| compound | space group | system | functional | remark | E(α = 1 μm⁻¹) [eV] |
|---|---|---|---|---|---|
| calcium silicon nitride | Pna2_1 | gap: HSE06, wavelength: 589, thickness: 500 | r2SCAN+rVV10 with independent particles and HSE06's gap, where absorption reaches 1 per μm | by direct transitions alone, 0.27 eV above the indirect gap | 5.15 |